## 2H-AlN, Al-site Be adjacent to Al-site Hf, charge -1, spin 1/2, about C1 symmetry, nucleus: N with 4 Al at 1.87 to 1.90 Å, 3.5 Å from the atom with the most spin
HSE06 results
smallest-magnitude principal value of the ¹⁴N hyperfine tensor: 17.0 MHz
¹⁴N A-tensor eigenvalue of intermediate magnitude: 17.0 MHz
¹⁴N HFC tensor principal value of greatest magnitude: 20.7 MHz
core-polarization contribution to the ¹⁴N isotropic hyperfine coupling constant: -0.80 MHz